Simulation summary

At the r2SCAN meta-GGA level, orthorhombic Tb<sub>2</sub>GeH<sub>3</sub> [Cmcm] shows a bulk modulus of 86 GPa.
According to DFT-LDA, Pt2Te3 [P63/mmc] has a bulk modulus of 83 GPa.
At the r2SCAN+U level, K3Ni2SbO6 [P63/mcm] shows a bulk modulus of 111 GPa.
At the r2SCAN meta-GGA level, monoclinic rubidium molybdate shows a bulk modulus of 29 GPa.